La5O2NS4 in C2/m, monoclinic was studied in DFT-r2SCAN, where its vib. free energy (50 K) equals 39 meV atom⁻¹, its vib. free energy (100 K) equals 36 meV atom⁻¹, its vib. free energy (200 K) equals 20 meV atom⁻¹, its vib. free energy (298 K) equals -6 meV atom⁻¹, its vib. free energy (600 K) equals -127 meV atom⁻¹ and its vib. free energy (1000 K) equals -346 meV atom⁻¹.
Within r²SCAN+rVV10, Ba3GdInS6 in R-3c, rhombohedral is found to have a vib. free energy (50 K) of 29 meV atom⁻¹, a vib. free energy (100 K) of 24 meV atom⁻¹, a vib. free energy (200 K) of 3 meV atom⁻¹, a vib. free energy (298 K) of -28 meV atom⁻¹, a vib. free energy (600 K) of -169 meV atom⁻¹ and a vib. free energy (1000 K) of -415 meV atom⁻¹.